SrPtHg₈ (P4/mmm, No. 123)
functional: r2SCAN meta-GGA
magnetic moment: 0.00 Bohr magnetons per atom

CsInF₄ (Amm2, No. 38)
functional: DFT (PBEsol)
magnetic moment: 0.00 Bohr magnetons per atom

cesium niobate (C2/m, No. 12)
functional: r2SCAN meta-GGA
magnetic moment: 0.00 Bohr magnetons per atom

CdSc2Se4 (Fd-3m)
functional: r²SCAN+rVV10
magnetic moment: 0.00 Bohr magnetons per atom

Ca₃Ni₆RuB₂ (R-3m, No. 166)
functional: r2SCAN meta-GGA
magnetic moment: 0.00 Bohr magnetons per atom

Rb2Te3 (Pnma)
functional: r²SCAN+rVV10
magnetic moment: 0.00 Bohr magnetons per atom

Na2InO2F (P-3m1)
functional: r2SCAN meta-GGA
magnetic moment: 0.00 Bohr magnetons per atom

Zr₆NiAl₂ (P-62m, No. 189)
functional: r2SCAN meta-GGA
remark: the magnetic order is undecided
magnetic moment: 0.00 Bohr magnetons per atom

LiLaSnSi (Cmcm, No. 63)
functional: r2SCAN meta-GGA
magnetic moment: 0.00 Bohr magnetons per atom

NaFe₂Al₆Si₃ (P6/mmm, No. 191)
functional: DFT (PBE)
magnetic moment: 0.00 Bohr magnetons per atom

Sc₂OsB₂ (Immm, No. 71)
functional: r2SCAN meta-GGA
magnetic moment: 0.00 Bohr magnetons per atom

CsCdSb(SO₄)₃ (P6₃, No. 173)
functional: DFT (PBEsol)
magnetic moment: 0.00 Bohr magnetons per atom

BaAg3Sb2 (C2/m)
functional: r2SCAN meta-GGA
magnetic moment: 0.00 Bohr magnetons per atom

LaY3I2O12Cl2 (P21212)
functional: r2SCAN meta-GGA
magnetic moment: 0.00 Bohr magnetons per atom

Ho₂ZnTiO₆ (P2₁/c, No. 14)
functional: r2SCAN meta-GGA
remark: 4f moments left out
magnetic moment: 0.00 Bohr magnetons per atom

CsBC₇ (P-6m2, No. 187)
functional: r2SCAN meta-GGA
magnetic moment: 0.00 Bohr magnetons per atom